Simulation summary

ordered Hf$_{0.5}$Zr$_{0.5}$O$_2$ (Pc, monoclinic), titanium on the hafnium site, polar orthorhombic phase, Hf and Zr in alternate (001) planes, charge -2, spin 1, about C1 symmetry, nucleus: Ti with 7 O at 2.15 to 2.41 Å, part of the defect and with the most spin | DFT-HSE06 (remark: transition-metal guests' couplings missed their lab check; the orbital term is left out, and may be large) | axial ⁴⁷Ti hyperfine coupling b (A∥ = a + 2b): -1.89 MHz
MoOBr$_4$ adsorbate on the Si termination of hexagonal MoSi$_2$(10$\bar{1}$1) | r2SCAN+rVV10//rev-vdW-DF2 (remark: the same calculation in rev-vdW-DF2 missed its lab check; the surface itself rearranges) | adsorption energy (negative if bound): -4.05 eV | formation energy (against Mo(s), HBr(g), H2O(g) and H2(g)): -5.01 eV
Cl at the Σ13 (510)[001] symmetric tilt grain boundary in fcc Cu, one solute atom per 0.98 nm² | DFT-r2SCAN (remark: this method missed its lab check) | segregation energy from a substitutional site in bulk Cu (negative if bound) (most stable site): -1.40 eV
the gas-phase dissociative ionization e⁻ + SnF4(NHMe2) → SnF3(NHMe2) + F⁺ + 2 e⁻ | ωB97M-V//ωB97X-D3(BJ) (remark: not checked against measurements) | thermochemical threshold energy at 0 K: 22.21 eV
N on O's site in amorphous In-Ga-Zn oxide (In:Ga:Zn = 3:2:1), at an O site originally bonded to Ga at 1.82 Å, Zn at 1.88 Å, In at 2.14 Å | HISS (remark: a learned potential made the glass; not checked against measurements, and a related check on crystals missed; a single hole may be bound too weakly; one site in one model) | effective correlation energy U: 0.33 eV
pristine W(110), reaction Mo(cht)(CO)3 → C10H7MoO3* + H* (by C-H scission; Mo(cht)(CO)3 = tricarbonyl(cycloheptatriene)molybdenum) at a full inhibitor layer of acetic acid (bound by AcOH → C2H3O2* + ½ H2; 7.4 per nm²), less one molecule per cell,, 1.48 nm² supercell, gas pressure 10 Pa | transition-state theory on optB88-vdW//r2SCAN+rVV10 (remark: not checked against measurements; a lower path may exist; a product has no bond to the surface, and might desorb; with estimated vibrations) | log10 of the net rate per site in s⁻¹, ignoring competing reactions (150 °C): -32.6 | log10 of the net rate per site in s⁻¹, ignoring competing reactions (250 °C): -27.3 | log10 of the net rate per site in s⁻¹, ignoring competing reactions (350 °C): -23.6
baddeleyite (ZrO$_2$), silver diffusing interstitially, path: the lowest for long-range travel, charge +1 | DFT-PBEsol (remark: not checked against measurements) | migration barrier: 2.28 eV
a-SiO$_2$ with a surface OH coverage of 4.1 per nm², bis(2,4-dimethylpentadienyl)ruthenium adsorbed, lateral cell area: 1.45 nm² | r2SCAN+rVV10 (remark: one patch of a glass that a learned potential made; the slab has a lower form) | shortest distance from the molecule's Ru to the surface's H: 2.83 Å | net Bader charge of the adsorbed molecule: 0.08 e
C14 Al$_2$Hf (P6$_3$/mmc, hexagonal), cell and coordinates from the r²SCAN meta-GGA | PBEsol + Boltzmann transport with a constant relaxation time (remark: the same calculation in r2SCAN missed its lab check on Hall coefficients for a constant mean free path; a component's sign depends on the scattering that is assumed) | ordinary weak-field Hall coefficient at 295 K (negative if electron-like) (field along a): 7.42 ×10⁻¹⁰ m³/C | ordinary weak-field Hall coefficient at 295 K (negative if electron-like) (field along c): -10.2 ×10⁻¹⁰ m³/C | ordinary weak-field Hall coefficient at 295 K (negative if electron-like) (averaged over directions): 1.56 ×10⁻¹⁰ m³/C
gaseous NiHF, name: fluorohydridonickel | ωB97X-D3(BJ) | harmonic wavenumber (mode 1 of 3 in ascending order): 336 cm-1 | harmonic wavenumber (mode 2 of 3 in ascending order): 650 cm-1 | harmonic wavenumber (mode 3 of 3 in ascending order): 1938 cm-1
Σ83 (735)[11-2] symmetric tilt grain boundary in diamond-cubic Si | DFT-HSE06 (remark: from thin grains and few k-points, so it can be tenths of an eV off) | calculated band gap: 1.50 eV | highest occupied level relative to the bulk valence band maximum: -0.10 eV | lowest empty level relative to the bulk conduction band minimum: 0.26 eV
F occupying the oxygen site in a-InGaZnO$_4$ cooled from the melt at 3 K/ps, O site with Ga, Zn and In neighbors at 1.82, 1.91 and 2.07 Å in the pristine host, Fermi level at the CBM, relative to ½F$_2$ and ½O$_2$ | DD-PBE0 (remark: a learned potential made the glass; not checked against measurements; one site in one model) | formation energy (charge +1): 0.24 eV
wurtzite Al$_{0.67}$Sc$_{0.33}$N carrying Hf on the cation sublattice at 4.17% site occupancy and C on the anion sublattice at 4.17% site occupancy, zero pressure, one Al$_{30}$Sc$_{16}$Hf$_2$C$_2$N$_{46}$ SQS | DFT (LDA) | static permittivity perpendicular to c (at fixed strain): 10.29 | static permittivity along c (at fixed strain): 16.18
Pb grown pseudomorphically on Nb(100) | rev-vdW-DF2 (remark: the same calculation in r2SCAN+rVV10 missed its lab check on wetting; a layer relaxed to another structure in this method) | energy per atom to add monolayer 3 from the unstrained bulk metal: 0.07 eV
Al/Sc-terminated Al$_3$Sc(111) with adsorbed Al(C$_2$H$_5$)Cl$_2$ | rev-vdW-DF2 | zero-point energy change on adsorption: -0.01 eV | net Bader charge on the adsorbate: -0.88 e | work function change on adsorption (one adsorbate per 1.16 nm²): 0.04 eV | highest harmonic wavenumber of the adsorbate: 2982 cm-1
AlIr (Pm$\bar{3}$m, cubic), free-standing (110) nanofilm (thickness 1.06 nm), 5 atomic layers thick, top surface covered by an ordered chlorine overlayer at 7.9 atoms nm⁻², T = 300 K, current ∥ [001] | DFT-r2SCAN (remark: not checked against measurements; the adsorbed atoms are so close that they probably repel and overlap) | ballistic conductance per width: 9.05 G₀/nm | ballistic conductance per cross-sectional area: 0.662 ×10¹⁵ S/m² | ratio to the bulk's ballistic conductance per area: 2.05 | ratio to the bulk's conductivity (at the same constant relaxation time): 1.91 | ratio to the clean film's ballistic conductance (along the same crystal direction): 0.838